ZnBe2N2 (R-3m)
functional: r²SCAN
theoretical E_g: 1.03 eV

CsPdPS4 (I4/mcm)
functional: PBE
density: 2.73 g/cm³
E_hull (compound itself excluded from the hull): -60 meV per atom
cohesive energy per atom: 3.56 eV per atom

CsFe(SO4)2 (P-3)
functional: r²SCAN+U
modulus of rigidity: 23 GPa
modulus of elasticity: 54 GPa

colquiriite-type LiCaVF6
functional: r²SCAN
theoretical E_g: 1.15 eV

MnF3 (manganese(III) fluoride) (C2/c)
functional: HSE06
largest atomic magnetic moment: 3.26 Bohr magnetons
J_s: 0.00 T
energy by which FM order is favored over the best competing order: -1 meV per magnetic atom
experiment: ordered moment = 4 μB (monoclinic, for Mn, 4.2 K)

GaCrF6 (R-3)
functional: PBE
density: 3.91 g/cm³
E_hull (compound itself excluded from the hull): 5 meV per atom
cohesive energy per atom: 4.33 eV per atom

LaRe4P12 (Im-3)
functional: r²SCAN
formation energy from the elements: -0.43 eV per atom

Cs3Na2SiAs3 (C2/m)
functional: PBE
volume per atom: 33.5 Å³ per atom

Pb(AsF6)F2 (C2/m)
functional: r²SCAN+rVV10
density: 4.87 g/cm³
E_hull (compound itself excluded from the hull): 26 meV per atom
cohesive energy per atom: 3.62 eV per atom

Sn2(BO3)I (P321)
functional: r²SCAN+rVV10
volume per atom: 20.8 Å³ per atom

Cs2HfTe2Se (Cmc2_1)
functional: r²SCAN
formation energy from the elements: -1.34 eV per atom

Sr3UO6 (tristrontium uranate) (P2_1/c)
functional: r²SCAN+rVV10
density: 6.21 g/cm³
E_hull (compound itself excluded from the hull): -34 meV per atom
cohesive energy per atom: 6.28 eV per atom